PdBaO$_{2}$ (space group #63) by r2SCAN => m$_{e}$* 2.10 m_e
C$_{24}$H$_{34}$O$_{14}$ (space group #2) by r²SCAN+rVV10 => m$_{e}$* 3.40 m_e
Li2MgGeSe4 (space group Pmn21) by r2SCAN => m$_{e}$* 0.64 m_e
K2Cr2GeSe6 (space group C2/m) by r²SCAN+rVV10 => m$_{e}$* 1.50 m_e
CuCd3Br8 (space group C2/m) by r²SCAN+rVV10 => m$_{e}$* 47.00 m_e
VOCl$_{3}$ (space group #62) by r²SCAN+rVV10 => m$_{e}$* 15.00 m_e
In$_{2}$CaS$_{4}$ (space group #63) by r2SCAN => m$_{e}$* 0.34 m_e
TlGeI$_{3}$ (space group #62) by r²SCAN+rVV10 => m$_{e}$* 0.36 m_e
SnCdK$_{2}$ (space group #63) by r2SCAN => m$_{e}$* 0.54 m_e
LiNpO$_{6}$P (space group #2) by r2SCAN => m$_{e}$* 10.00 m_e
YTb$_{2}$Tl$_{3}$S$_{6}$ (space group #12) by r²SCAN+rVV10 => m$_{e}$* 1.00 m_e
SnK$_{2}$Cl$_{2}$F$_{4}$ (space group #139) by r2SCAN => m$_{e}$* 0.70 m_e
NbCr$_{3}$Ag$_{2}$S$_{8}$ (space group #5) by r2SCAN => m$_{e}$* 0.66 m_e
RuNiSrO$_{6}$ (space group #5) by r²SCAN+U => m$_{e}$* 5.30 m_e
C$_{4}$H$_{7}$N$_{8}$NaO$_{3}$ (space group #2) by r²SCAN+rVV10 => m$_{e}$* 3.70 m_e
Ti2V2O7 (space group C2/m) by r²SCAN+U => m$_{e}$* 7.40 m_e
Sc$_{2}$MgS$_{4}$ (space group #62) by r2SCAN => m$_{e}$* 1.00 m_e
C$_{23}$H$_{13}$NO$_{2}$ (space group #11) by r²SCAN+rVV10 => m$_{e}$* 10.00 m_e
BaBiSe3 (space group P212121) by r²SCAN+rVV10 => m$_{e}$* 0.65 m_e
B20 RuGe by r2SCAN => m$_{e}$* 2.00 m_e
Cu3Zn(OH)6Cl2 (space group P-3m1) by r²SCAN+rVV10 => m$_{e}$* 4.40 m_e
SrLa2Te4 (space group Imma) by r²SCAN+rVV10 => m$_{e}$* 0.46 m_e
PuPaRbO$_{6}$ (space group #74) by r2SCAN => m$_{e}$* 5.80 m_e
CuCs$_{2}$H$_{5}$ (space group #107) by r2SCAN => m$_{e}$* 1.20 m_e